PBE+D3(BJ) run on monoclinic SnHgSe₂ in No. 8, free-standing 2D crystal, 4 layers finished: hole mass (harmonic mean over directions) = 0.720 m_e
LDA run on rhombohedral SnGe₃I₈ in No. 166, free-standing 2D crystal, 1 layer finished: electron affinity = 3.85 eV